First-principles data

DD-RSH-CAM with spin-orbit coupling run on LaSbS2Br2 (space group P2_1/c), on the r2SCAN+rVV10 structure finished: computed band gap = 3.43 eV
r²SCAN+rVV10 run on beta-silicon carbide finished: cohesive energy = 6.59 eV per atom [experimental value: cohesive energy 6.15 eV per atom (zincblende)]